With PET-MAD-S 1.6 (machine-learned potential), we obtain for WCrO6 (P4/mmm) a bulk modulus B of 222 GPa.